Simulation summary

When the gas-phase ligand exchange Rh(Me-amd)(CO)2 + Zn(C2H5)2 → Rh(C2H5)(CO)2 + Zn(Me-amd)(C2H5) (Me-amd: N,N'-dimethylacetamidinate) is calculated with r2SCAN-D4//ωB97X-D3(BJ) (remark: not checked against measurements), the ΔH_r(T = 298 K) is 22.0 kJ/mol.